Calculated properties

Task: estimate the PET-OMAD-S (machine-learned potential) result for trigonal GaSc$_{2}$N$_{3}$ (10-10) (space group P-3m1, no. 164) (5.5 Å film).
Answer: surface energy 2.12 J/m2

Q: What does vdW-DF2 give for tetragonal dinickel boride (101) (space group I4/mcm, no. 140) (4.8 Å film) (remark: doubtful: it includes the strain energy of another functional's geometry)?
A: The surface energy is 1.65 J/m2.

Q: What does LDA give for monoclinic CoReSi$_{2}$ (001) (space group P2$_{1}$, no. 4) (9.3 Å film) (remark: doubtful: it includes the strain energy of another functional's geometry)?
A: The surface energy is 2.98 J/m2.

Task: estimate the PBEsol result for orthorhombic MoHfSi (010) (space group Pnma, no. 62) (6.9 Å film).
Answer: surface energy 2.83 J/m2

Task: estimate the PBEsol result for EuGe2-type calcium disilicide (11-20) (space group P-3m1, no. 164) (3.9 Å film) (remark: doubtful: it includes the strain energy of another functional's geometry).
Answer: surface energy 0.97 J/m2

Q: What does PBE give for the (10-10) surface of w-BN (space group P63mc) (15.5 Å film)?
A: The surface energy is 1.93 J/m2.

Q: What does r²SCAN give for cubic iron (111) (space group Fm-3m, no. 225) (15.7 Å film) (remark: doubtful)?
A: The surface energy is 3.04 J/m2.
In the lab, Fe (α (bcc), Im-3m) shows a mean surface energy of 2.2 J/m².

Task: estimate the PET-OMAD-S (machine-learned potential) result for 2H-aluminum nitride (10-10) (10.8 Å film).
Answer: surface energy 2.26 J/m2

Task: estimate the SevenNet-0 (machine-learned potential) result for tetragonal lithium gallium sulfide (110) (space group I-42d, no. 122) (6.0 Å film).
Answer: surface energy 0.47 J/m2

Task: estimate the PBEsol result for monoclinic HZO (001) (space group P2$_{1}$, no. 4) (5.2 Å film).
Answer: surface energy 2.20 J/m2

Q: What does PBEsol give for orthorhombic tin(II) sulfide (010) (space group Pnma, no. 62) (10.1 Å film) (remark: doubtful: this method may have relaxed the cell to another structure than the given one)?
A: The surface energy is 0.46 J/m2.

Task: estimate the PBE result for hexagonal niobium(IV) carbide (10-10) (space group P6$_{3}$/mmc, no. 194) (6.4 Å film).
Answer: surface energy 2.00 J/m2
Measurements on NbC (Fm-3m) find a mean surface energy of 2.35 J/m².

Q: What does PBE give for E-phase NiTiSi (010) (3.6 Å film) (remark: doubtful: it includes the strain energy of another functional's geometry)?
A: The surface energy is 2.37 J/m2.

Task: estimate the PBEsol result for trigonal NiFeMn (11-20) (space group P3m1, no. 156) (3.6 Å film) (remark: doubtful).
Answer: surface energy 3.22 J/m2

Task: estimate the PBE result for the (110) surface of BeCoNiGe (space group F-43m) (7.7 Å film) (remark: doubtful: it includes the strain energy of another functional's geometry).
Answer: surface energy 1.26 J/m2

Q: What does PBEsol give for monoclinic CoIrSi$_{2}$ (001) (space group P2$_{1}$, no. 4) (13.7 Å film)?
A: The surface energy is 1.83 J/m2.

Q: What does r²SCAN give for the (010) surface of Al5P2As2Sb (space group Imm2) (8.1 Å film)?
A: The surface energy is 0.83 J/m2.

Q: What does PBE give for monoclinic copper diphosphide (001) (space group P2$_{1}$/c, no. 14) (3.4 Å film) (remark: doubtful: it includes the strain energy of another functional's geometry)?
A: The surface energy is 0.81 J/m2.

Task: estimate the r²SCAN result for the (010) surface of LiBC5 (space group Amm2) (11.5 Å film) (remark: doubtful: it includes the strain energy of another functional's geometry).
Answer: surface energy 3.29 J/m2

Task: estimate the PBEsol result for tetragonal NiPtSi$_{2}$ (110) (space group P4mm, no. 99) (4.6 Å film).
Answer: surface energy 0.98 J/m2

Q: What does r²SCAN give for the (100) surface of Ga3PAs2 (space group Imm2) (3.9 Å film)?
A: The surface energy is 0.61 J/m2.

Task: estimate the PBE result for rhombohedral InCuPI (11-20) (space group R3m, no. 160) (6.2 Å film) (remark: doubtful: it includes the strain energy of another functional's geometry).
Answer: surface energy 0.35 J/m2

Task: estimate the LAK result for tetragonal hafnium titanate (100) (space group P-42$_{1}$m, no. 113) (9.5 Å film) (remark: doubtful: it includes the strain energy of another functional's geometry).
Answer: surface energy 1.24 J/m2

Task: estimate the r²SCAN result for CaF2-type cobalt disilicide (110) (7.5 Å film) (remark: doubtful: it includes the strain energy of another functional's geometry).
Answer: surface energy 1.95 J/m2